Calculations on InGaAlN3 (100) [P21] (9.8 Å film) with DFT-r2SCAN yield an E_vac − E_VBM of 5.5 eV.